Simulation summary

Task: estimate the optB88-vdW result for In$_{4}$BAs$_{4}$Sb [R3m].
Answer: density of states within about 0.2 eV of the Fermi level 0.084 states/eV per atom

Task: estimate the DFT (r2SCAN) result for YHfN$_{2}$ [R$\bar{3}$m].
Answer: density of states within about 0.2 eV of the Fermi level 0.214 states/eV per atom, mean Fermi velocity 9.099 10⁵ m/s, Drude plasma energy (mean over directions) 6.399 eV, Drude plasma energy (in the basal plane) 6.201 eV, Drude plasma energy (along c) 6.775 eV and resistivity times mean free path, ρλ (mean over directions) 11.87 10⁻¹⁶ Ω m²

Task: estimate the DFT (PBEsol) result for In$_{2}$SnBi$_{2}$ [C2/m] (-0.5% (100) biaxial strain) (remark: doubtful).
Answer: density of states within about 0.2 eV of the Fermi level 0.475 states/eV per atom and energy relative to the unstrained cell 0.381 meV/atom

Q: What does DFT (r2SCAN) give for LaAl$_{2}$Si$_{2}$ [P$\bar{3}$m1]?
A: The density of states within about 0.2 eV of the Fermi level is 0.364 states/eV per atom, the Drude plasma energy (mean over directions) is 4.353 eV, the Drude plasma energy (in the basal plane) is 5.142 eV, the Drude plasma energy (along c) is 1.995 eV, the resistivity times mean free path, ρλ (mean over directions) is 17.90 10⁻¹⁶ Ω m² and the resistivity times mean free path, ρλ (in the basal plane) is 13.08 10⁻¹⁶ Ω m².

Task: estimate the r2SCAN+rVV10 result for vanadium monoboride (VB) [Pnma].
Answer: density of states within about 0.2 eV of the Fermi level 0.246 states/eV per atom

Task: estimate the hybrid DFT (HSE06) result for Mo$_{5}$Pt [Cmmm] (constrained to the V$_{5}$Pt lattice).
Answer: density of states within about 0.2 eV of the Fermi level 0.702 states/eV per atom

Q: What does rSCAN give for MoSiB$_{4}$ [P6/mmm] (constrained to the MoAlB$_{4}$ lattice)?
A: The density of states within about 0.2 eV of the Fermi level is 0.482 states/eV per atom.

Q: What does DFT (r2SCAN) give for Pd2GeSb [Pmc21] (on the lattice of Rh2GeSb)?
A: The density of states within about 0.2 eV of the Fermi level is 0.423 states/eV per atom.

Task: estimate the hybrid DFT (HSE06) result for Zr$_{3}$Pt [Pm$\bar{3}$n] (constrained to the Ti$_{3}$Pt lattice).
Answer: density of states within about 0.2 eV of the Fermi level 0.726 states/eV per atom

Q: What does hybrid DFT (HSE06) give for Ga2AlP2As [P-3m1] (at 1.5 GPa)?
A: The density of states within about 0.2 eV of the Fermi level is 0.278 states/eV per atom.

Task: estimate the DFT (LDA) result for Ta$_{3}$Ir [Pm$\bar{3}$n].
Answer: density of states within about 0.2 eV of the Fermi level 0.457 states/eV per atom

Q: What does DFT (PBEsol) give for SnPAsO$_{6}$ [P312] (constrained to the SnVAsO$_{6}$ lattice)?
A: The density of states within about 0.2 eV of the Fermi level is 0.055 states/eV per atom.

Q: What does DFT (r2SCAN) give for Ti$_{3}$Zn$_{2}$Sn [P4/mmm]?
A: The density of states within about 0.2 eV of the Fermi level is 0.848 states/eV per atom.

Q: What does hybrid DFT (HSE06) give for Nb$_{2}$Ta [C2/m] (+1% uniaxial strain parallel to [100])?
A: The density of states within about 0.2 eV of the Fermi level is 1.201 states/eV per atom and the mean Fermi velocity is 5.388 10⁵ m/s.

Q: What does hybrid DFT (HSE06) give for HfGe2 [Cmcm] (-0.75% biaxial strain in the (001) plane)?
A: The density of states within about 0.2 eV of the Fermi level is 0.258 states/eV per atom, the energy relative to the unstrained cell is 1.384 meV/atom and the mean in-plane stress, positive in tension is -1.553 GPa.

Q: What does hybrid DFT (HSE06) give for vanadium diantimonide (VSb$_{2}$) [I4/mcm] (constrained to the FeSb$_{2}$ lattice)?
A: The density of states within about 0.2 eV of the Fermi level is 0.477 states/eV per atom.